First-principles data

Formula  Space group  Case  Method  Remark  Ionization energy [eV]
LaSc(PO4)2(01-12) slab  P-3m1  terminated by 2 O, with O beneath, from the bulk band edges  hybrid DFT (HSE06)  -  8.88
LaCuZr2N4(100) slab  Cmcm  LaCuZr2N4-terminated, with LaCuZr2N4 beneath, from the bulk band edges  hybrid DFT (HSE06)  -  3.70
Li3Ba2TaN4(100) slab  C2/c  Li-terminated, with Ba beneath, from the bulk band edges  DFT (r2SCAN)  -  2.71
Ga2GeS  I-42d  (101) surface, ending in half a plane of Ga over Ge, Ga and Ge, from the bulk band edges  hybrid DFT (HSE06)  -  5.11
AgZnGaS3(010) slab  Cm  AgZnGaS3-terminated, with AgZnGaS3 beneath, from the bulk band edges  DFT (r2SCAN)  -  5.64
AgIn2AsS2  I-4m2  (116) surface, ending in AgIn2AsS2 over AgIn2AsS2, from the bulk band edges  r2SCAN+rVV10  -  5.41
Cu2InGaSe4  I-4  (101) surface, ending in Cu over Se and Cu, from the bulk band edges  DFT (r2SCAN)  -  5.07
Fe2(SO4)3  R-3  (0001) surface, ending in Fe over 3 O, from the bulk band edges  hybrid DFT (HSE06)  -  9.15
SrAgTeF(100) slab  P4/nmm  SrAgTeF-terminated, with SrAgTeF beneath, from the bulk band edges  hybrid DFT (HSE06)  -  4.33
YI3(10-11) slab  R-3  I-terminated, with I and Y beneath, from the bulk band edges  r2SCAN+rVV10  -  7.13
C11H10Cl2CuIN2S2(010) slab  P-1  H-terminated, with S, C and CHS beneath, from the bulk band edges  hybrid DFT (HSE06)  -  4.74
Ga2AlVO6(001) slab  C2/c  O-terminated, with 2 O beneath, from the bulk band edges  r2SCAN+U  -  5.98
AlNb4Te4Se4(100) slab  F-43m  Te2Se2-terminated, with Nb beneath, from the bulk band edges  hybrid DFT (HSE06)  -  5.41
SrFe3(P2O7)2(100) slab  P21/c  terminated by half a layer of FeO2, with O beneath, from the bulk band edges  hybrid DFT (HSE06)  -  6.67
cation-ordered wurtzite Zn3WN4(110) slab  -  Zn-terminated, with N and Zn beneath, from the bulk band edges  hybrid DFT (HSE06)  -  6.10
Co2(OH)3Cl(100) slab  C2/m  Cl-terminated, with OH beneath, from the bulk band edges  hybrid DFT (HSE06)  -  6.62
Ca6Se5S(131) slab  C2/m  Ca6Se5S-terminated, with Ca6Se5S beneath, from the bulk band edges  hybrid DFT (HSE06)  -  5.21
BiMgVO5(010) slab  P21/c  O-terminated, with O beneath, from the bulk band edges  DFT (r2SCAN)  -  8.17
Ga8As7P  F-43m  (100) surface, ending in half a plane of Ga over 4 As, from the bulk band edges  DFT (r2SCAN)  -  4.79
MgHg2CdTe4(110) slab  I-42m  MgCdTe2-terminated, with Hg2Te2 beneath, from the bulk band edges  hybrid DFT (HSE06)  -  5.54
Bi2(SO4)3(001) slab  C2/c  Bi-terminated, with O beneath, from the bulk band edges  DFT (r2SCAN)  -  7.38
Ag3MnSc3S8(01-12) slab  R-3m  terminated by AgMnScS3 (out of AgMnScS4), with S beneath, from the bulk band edges  hybrid DFT (HSE06)  -  5.83
CaMn2As2(11-21) slab  P-3m1  Mn-terminated, with As beneath, from the bulk band edges  DFT (r2SCAN)  -  4.18
Sm2O2Se(01-11) slab  P-3m1  O-terminated, with Sm beneath, from the bulk band edges  hybrid DFT (HSE06)  4f levels left out  5.41
AgCuAl2S4(001) slab  I-42m  terminated by Ag (out of AgCu), with 2 S beneath, from the bulk band edges  hybrid DFT (HSE06)  -  5.08
Tl2Te3(001) slab  C2/c  Te-terminated, with Te and Tl beneath, from the bulk band edges  hybrid DFT (HSE06)  -  5.12
CdAl4Sb4S(01-120) slab  R3m  terminated by half a layer of CdS, with Al4Sb4 beneath, from the bulk band edges  r2SCAN+rVV10  -  4.96
Sr2MnTe2F2(110) slab  P-4m2  Sr2Te2-terminated, with MnF2 beneath, from the bulk band edges  DFT (r2SCAN)  -  4.81
euclase (BeAlSiO4(OH))  -  (001)-oriented surface, H-terminated, with half a layer of O, BeO (out of BeSiO2), half a layer of Al, SiO (out of BeSiO2), half a layer of O, O and H beneath, from the bulk band edges  hybrid DFT (HSE06)  -  7.78
AgZnNiF6(10-2) slab  C2/c  F-terminated, with 2 F, F, AgZnNi and 2 F beneath, from the bulk band edges  hybrid DFT (HSE06)  -  8.16
HfTiO4  I-4m2  (001) surface, ending in O over Hf, from the bulk band edges  hybrid DFT (HSE06)  -  7.57
Cu2Ga2TeS3(11-1) slab  C2  CuGaTeS-terminated, with Ga beneath, from the bulk band edges  hybrid DFT (HSE06)  -  5.86